Computed values

Q: What does r2SCAN meta-GGA give for a dilute substitutional oxygen impurity at the boron site in Ca3Rh8B6 (space group #69) (remark: with a chemical potential of -1.11 eV for the replaced atom)?
A: The enthalpy of dissolution of the solute from its elemental form is -2.79 eV.

Task: estimate the r2SCAN meta-GGA result for a dilute Cu solute in Zr4Fe2N (space group Fd-3m) (remark: it replaces Fe; with a chemical potential of -0.3 eV for the replaced atom).
Answer: enthalpy of dissolution of the solute from its elemental form -0.65 eV

Task: estimate the r2SCAN meta-GGA result for a dilute Zr solute in Nb5GaSn2 (space group I4/mcm) (remark: it replaces Nb; with a chemical potential of -0.39 eV for the replaced atom).
Answer: enthalpy of dissolution of the solute from its elemental form -0.86 eV

Task: estimate the r2SCAN meta-GGA result for a dilute Y impurity in L12 FePt3 (space group #221) (remark: it replaces Fe; with a chemical potential of -0.96 eV for the replaced atom).
Answer: enthalpy of dissolution of the solute from its elemental form -3.30 eV

Task: estimate the r2SCAN meta-GGA result for a dilute Co impurity in Ta3AlC2 (space group #194) (remark: it replaces Al; with a chemical potential of -0.37 eV for the replaced atom).
Answer: enthalpy of dissolution of the solute from its elemental form 1.07 eV

Task: estimate the r2SCAN meta-GGA result for a dilute Si solute in La6Pd13Zn4 (space group Im-3m) (remark: it replaces Zn; with a chemical potential of -0.63 eV for the replaced atom).
Answer: enthalpy of dissolution of the solute from its elemental form -0.83 eV

Task: estimate the r2SCAN meta-GGA result for a dilute Ca impurity in Cu3Sn (space group #194) (remark: it replaces Sn; with a chemical potential of 0.0 eV for the replaced atom).
Answer: enthalpy of dissolution of the solute from its elemental form -0.14 eV

Task: estimate the r2SCAN meta-GGA result for a dilute Si solute in Pd (space group Fm-3m) (remark: it replaces Pd).
Answer: enthalpy of dissolution of the solute from its elemental form -1.72 eV, solution enthalpy at the solid solubility limit 0.77 eV and volume change of the host lattice -3.9 Å³ per solute atom

Q: What does r2SCAN meta-GGA give for a dilute Ru impurity in SrCu4Sn2 (space group #140) (remark: it replaces Cu; with a chemical potential of 0.0 eV for the replaced atom)?
A: The enthalpy of dissolution of the solute from its elemental form is 0.50 eV.

Q: What does r2SCAN meta-GGA give for a dilute Ga impurity in C40 VSi2 (remark: it replaces Si; with a chemical potential of -0.29 eV for the replaced atom)?
A: The enthalpy of dissolution of the solute from its elemental form is 0.30 eV.

Task: estimate the r2SCAN meta-GGA result for a dilute W impurity in ZrSnTe (space group #129) (remark: it replaces Sn; with a chemical potential of -0.2 eV for the replaced atom).
Answer: enthalpy of dissolution of the solute from its elemental form 2.44 eV

Q: What does r2SCAN meta-GGA give for a dilute Co solute in Ir3Se8 (space group R-3) (remark: it replaces Ir; with a chemical potential of -1.3 eV for the replaced atom)?
A: The enthalpy of dissolution of the solute from its elemental form is -1.31 eV.

Task: estimate the r2SCAN meta-GGA result for a dilute Mo solute in L10 MnGa (space group P4/mmm) (remark: it replaces Mn; with a chemical potential of -0.4 eV for the replaced atom).
Answer: enthalpy of dissolution of the solute from its elemental form 0.44 eV

Task: estimate the r2SCAN+rVV10 result for a dilute W solute in 2H-NbSe2 (space group P63/mmc) (remark: it replaces Nb; with a chemical potential of -2.67 eV for the replaced atom).
Answer: enthalpy of dissolution of the solute from its elemental form -1.27 eV

Task: estimate the r2SCAN meta-GGA result for a dilute Au impurity in omega-Hf (remark: it replaces Hf).
Answer: enthalpy of dissolution of the solute from its elemental form -0.58 eV and volume change of the host lattice -3.5 Å³ per solute atom

Q: What does r2SCAN meta-GGA give for a dilute Ag impurity in L10 FePt (remark: it replaces Fe; with a chemical potential of -0.43 eV for the replaced atom)?
A: The enthalpy of dissolution of the solute from its elemental form is 0.59 eV.

Task: estimate the r2SCAN meta-GGA result for a dilute Sn impurity in epsilon-TaN (space group #189) (remark: it replaces Ta; with a chemical potential of -1.69 eV for the replaced atom).
Answer: enthalpy of dissolution of the solute from its elemental form 2.81 eV

Task: estimate the r2SCAN meta-GGA result for a dilute Au impurity in Ta2Ge (space group #62) (remark: it replaces Ge; with a chemical potential of -0.87 eV for the replaced atom).
Answer: enthalpy of dissolution of the solute from its elemental form 0.43 eV

Q: What does r2SCAN meta-GGA give for a dilute Sb impurity in Ru (remark: it replaces Ru)?
A: The enthalpy of dissolution of the solute from its elemental form is 0.91 eV, the solution enthalpy at the solid solubility limit is 1.34 eV, the volume change of the host lattice is 6.0 Å³ per solute atom and the binding energy E_b of the most strongly bound adjacent solute–vacancy pair is 0.69 eV.

Task: estimate the r2SCAN meta-GGA result for a dilute Cu impurity in Ti3SiN (space group #63) (remark: it replaces Si; with a chemical potential of -2.0 eV for the replaced atom).
Answer: enthalpy of dissolution of the solute from its elemental form -0.19 eV

Q: What does r2SCAN meta-GGA give for a dilute S impurity in TiFe6Ge6 (space group #191) (remark: it replaces Ge; with a chemical potential of 0.0 eV for the replaced atom)?
A: The enthalpy of dissolution of the solute from its elemental form is -0.06 eV.

Task: estimate the r2SCAN meta-GGA result for a dilute P impurity in Ti2GeSi (space group #11) (remark: it replaces Si; with a chemical potential of -0.27 eV for the replaced atom).
Answer: enthalpy of dissolution of the solute from its elemental form -0.78 eV

Task: estimate the r2SCAN meta-GGA result for a dilute Si impurity in lautite (CuAsS) (space group #62) (remark: it replaces As; with a chemical potential of -0.06 eV for the replaced atom).
Answer: enthalpy of dissolution of the solute from its elemental form -0.34 eV

Task: estimate the r2SCAN meta-GGA result for a dilute Bi impurity in ZrCuGe2 (space group #129) (remark: it replaces Ge; with a chemical potential of -0.12 eV for the replaced atom).
Answer: enthalpy of dissolution of the solute from its elemental form 0.82 eV

Task: estimate the r2SCAN+rVV10 result for a dilute Ta solute in Cu2HgSnTe4 (space group I-42m) (remark: it replaces Sn; with a chemical potential of -0.5 eV for the replaced atom).
Answer: enthalpy of dissolution of the solute from its elemental form 0.55 eV

Q: What does r2SCAN meta-GGA give for a dilute Au impurity in Ce2PtIn8 (space group #123) (remark: it replaces Pt; with a chemical potential of -2.02 eV for the replaced atom)?
A: The enthalpy of dissolution of the solute from its elemental form is -0.83 eV.

Task: estimate the r2SCAN meta-GGA result for a dilute substitutional lanthanum impurity at the niobium site in Nb3B4 (space group #71) (remark: with a chemical potential of -1.2 eV for the replaced atom).
Answer: enthalpy of dissolution of the solute from its elemental form 3.62 eV

Q: What does r2SCAN meta-GGA give for a dilute As solute in Fe3Si (space group Fm-3m) (remark: it replaces Si; with a chemical potential of -0.62 eV for the replaced atom)?
A: The enthalpy of dissolution of the solute from its elemental form is 0.42 eV.

Q: What does r2SCAN meta-GGA give for a dilute As solute in ScGe2 (space group Cmcm) (remark: it replaces Ge; with a chemical potential of 0.0 eV for the replaced atom)?
A: The enthalpy of dissolution of the solute from its elemental form is -0.62 eV.

Task: estimate the r2SCAN meta-GGA result for a dilute Al impurity in L12 NiPt3 (remark: it replaces Ni; with a chemical potential of -0.31 eV for the replaced atom).
Answer: enthalpy of dissolution of the solute from its elemental form -2.70 eV

Task: estimate the r2SCAN meta-GGA result for a dilute substitutional oxygen impurity at the nitrogen site in WC-type NbN (remark: with a chemical potential of -2.17 eV for the replaced atom).
Answer: enthalpy of dissolution of the solute from its elemental form -3.50 eV

Task: estimate the r2SCAN meta-GGA result for a dilute Co impurity in rutile RuO2 (remark: it replaces Ru; with a chemical potential of -1.38 eV for the replaced atom).
Answer: enthalpy of dissolution of the solute from its elemental form -1.23 eV